Calculated properties

Crystal	Symmetry	Method	Electron effective mass for density of states calculations [m0]	Electron effective density of states (Nc) at room temperature [cm^-3]	E_CB2 − E_CB1 [eV]	mh* [m0]	m*_DOS,h [m0]	VB effective density of states at room temperature [cm^-3]
SrNdCuS3	Pnma	r²SCAN	0.73	1.6e+19	0.25	1.5	1.9	6.8e+19